Simulation summary

Ru(0001) with 0.25 ML of O in hcp hollows, (2×2), band of the rock of CH3 bonded to N (mixed with the antisymmetric N-C stretch of CH3 bonded to N; the 2nd highest in wavenumber of 3 such; 12 modes per cell) at the reacting site after the step Hf(NMe2)4 → Hf(NMe2)3* + NMe2*, cell area 1.0 nm² | r2SCAN+rVV10 (remark: such values missed their lab check in r2SCAN+rVV10; the product may have lower forms) | harmonic wave number of the lowest-energy mode in the band: 1068 cm^-1 | ω_harm (highest mode of the band): 1153 cm^-1
Q³ α-cristobalite SiO2(101) surface (4.9 SiOH nm⁻²), band of the Si-O stretch of OH bonded to Si (mixed with the motion of the slab's own bonds; the lower in wavenumber of 2 such; 2 modes per cell) at the reacting site after the step O-SiMe3* + SiCl4 → O-SiCl3* + SiMe3Cl (earlier: SiMe3(NMe2) binds at O-H and loses NMe2 as HNMe2), cell area 1.6 nm² | r2SCAN+rVV10 (remark: such values missed their lab check in r2SCAN+rVV10; the product may have lower forms) | harmonic wave number of the lowest-energy mode in the band: 932 cm^-1 | ω_harm (highest mode of the band): 951 cm^-1
amorphous InGaZnO4 slab bearing 6.9 OH per square nanometer of surface, band of the antisymmetric deformation of CH3 bonded to C (4 modes per cell) at the reacting site before the step O-AlMe(OiPr)* + H2O → O-Al(OH)(OiPr)* + CH4 (earlier: AlMe2(OiPr) monomer binds at O-H and loses Me as CH4), cell area 1.2 nm² | r2SCAN+rVV10 (remark: such values missed their lab check in r2SCAN+rVV10; one small patch, and a learned potential made the glass) | harmonic wave number of the lowest-energy mode in the band: 1466 cm^-1 | ω_harm (highest mode of the band): 1502 cm^-1